Simulation summary

Ba₂BiTaO₆ (Pmm2), uniaxially strained by +2% along [001] by GLLB-SC → directionally averaged hole effective mass (harmonic mean) 1.295 m0